| crystal | system | method | remark | result |
|---|---|---|---|---|
| gaseous Ta(NtBu)(OH)⁺ | doublet, cation of: (tert-butylimido)(hydroxo)tantalum | ωB97X-D3(BJ) | - | Hirshfeld charge on the Ta atom 1.03 e; Hirshfeld charge on the tert-butylimido ligand 0.00 e; Hirshfeld charge on the hydroxo ligand -0.03 e; Hirshfeld spin population on the Ta atom 1.02; Hirshfeld spin population on the tert-butylimido ligand -0.02; Hirshfeld spin population on the hydroxo ligand 0.01 |
| gaseous TaCl3(NH2)⁺ | singlet, cation of: amidotrichlorotantalum | ωB97X-D3(BJ) | - | Hirshfeld charge on the Ta atom 0.81 e; least positive Hirshfeld charge on one Cl atom 0.01 e; most positive Hirshfeld charge on one Cl atom 0.04 e; Hirshfeld charge on the amido ligand 0.10 e |
| gaseous TaMeCl3⁺ | singlet, cation of: trichloro(methyl)tantalum | ωB97X-D3(BJ) | - | Hirshfeld charge on the Ta atom 0.80 e; Hirshfeld charge on the methyl ligand 0.07 e; Hirshfeld charge on each Cl atom 0.04 e |
| gaseous TaCl5(AsH3) | name: (arsine)pentachlorotantalum | ωB97X-D3(BJ) | - | Hirshfeld charge on the Ta atom 0.50 e; least positive Hirshfeld charge on one Cl atom -0.17 e; most positive Hirshfeld charge on one Cl atom -0.10 e; Hirshfeld charge on the arsine ligand 0.26 e |
| gaseous Ta(NtBu)(NEtMe)2⁺ | singlet, rearranged, cation of: (tert-butylimido)bis(ethylmethylamido)tantalum | ωB97X-D3(BJ) | - | Hirshfeld charge on the Ta atom 0.75 e |
| gaseous TaHCl3⁻ | triplet, anion of: trichlorohydridotantalum | ωB97X-D3(BJ) | - | Hirshfeld charge on the Ta atom 0.22 e; Hirshfeld charge on the H atom -0.20 e; Hirshfeld charge on each Cl atom -0.34 e; Hirshfeld spin population on the Ta atom 1.66; Hirshfeld spin population on the H atom 0.04; Hirshfeld spin population on each Cl atom 0.10 |
| gaseous TaOCl2⁻ | singlet, anion of: dichlorooxotantalum | ωB97X-D3(BJ) | - | Hirshfeld charge on the Ta atom 0.10 e; Hirshfeld charge on the O atom -0.47 e; Hirshfeld charge on each Cl atom -0.31 e |
| gaseous Ta(NtBu)(NMe2)2⁻ | singlet, anion of: (tert-butylimido)bis(dimethylamido)tantalum | ωB97X-D3(BJ) | - | Hirshfeld charge on the Ta atom 0.19 e; Hirshfeld charge on the tert-butylimido ligand -0.54 e; Hirshfeld charge on each dimethylamido ligand -0.32 e |
| gaseous TaCl2Br3 | name: tribromodichlorotantalum | ωB97X-D3(BJ) | - | Hirshfeld charge on the Ta atom 0.53 e; least positive Hirshfeld charge on one Cl atom -0.15 e; most positive Hirshfeld charge on one Cl atom -0.10 e; least positive Hirshfeld charge on one Br atom -0.14 e; most positive Hirshfeld charge on one Br atom -0.07 e |
| gaseous TaO(OH)2⁻ | singlet, anion of: dihydroxooxotantalum | ωB97X-D3(BJ) | - | Hirshfeld charge on the Ta atom 0.09 e; Hirshfeld charge on the lone O on the central Ta -0.53 e; Hirshfeld charge on each hydroxo ligand -0.28 e |
| gaseous TaF5(NHMe2)⁺ | doublet, in loosely held pieces, cation of: (dimethylamine)pentafluorotantalum | ωB97X-D3(BJ) | - | Hirshfeld charge on the Ta atom 1.08 e; least positive Hirshfeld charge on one F atom -0.23 e; most positive Hirshfeld charge on one F atom -0.18 e; Hirshfeld spin population on the Ta atom 0.00; Hirshfeld spin population on each F atom 0.00 |
| gaseous TaF2⁻ | triplet, anion of: tantalum difluoride | ωB97X-D3(BJ) | a ground state's spin is unsure | Hirshfeld charge on the Ta atom -0.35 e; Hirshfeld charge on each F atom -0.33 e; Hirshfeld spin population on the Ta atom 2.00; Hirshfeld spin population on each F atom 0.00 |
| gaseous TaCl4(OSiMe3)⁺ | doublet, in loosely held pieces, cation of: tetrachloro(trimethylsiloxo)tantalum | ωB97X-D3(BJ) | - | Hirshfeld charge on the Ta atom 0.74 e; least positive Hirshfeld charge on one Cl atom -0.02 e; most positive Hirshfeld charge on one Cl atom -0.01 e; Hirshfeld spin population on the Ta atom 0.01; Hirshfeld spin population on each Cl atom 0.00 |
| gaseous Ta(NEt)Br3 | name: tribromo(ethylimido)tantalum | ωB97X-D3(BJ) | - | Hirshfeld charge on the Ta atom 0.55 e; Hirshfeld charge on the ethylimido ligand -0.17 e; Hirshfeld charge on each Br atom -0.13 e |
| gaseous Ta(NEt2)⁺ | quartet, rearranged, cation of: (diethylamido)tantalum | ωB97X-D3(BJ) | a ground state's spin is unsure | Hirshfeld charge on the Ta atom 0.72 e; Hirshfeld spin population on the Ta atom 2.89 |
| gaseous Ta(NH2)4 | name: tetraamidotantalum | ωB97X-D3(BJ) | - | Hirshfeld charge on the Ta atom 0.65 e; Hirshfeld charge on each amido ligand -0.16 e; Hirshfeld spin population on the Ta atom 0.80; Hirshfeld spin population on each amido ligand 0.05 |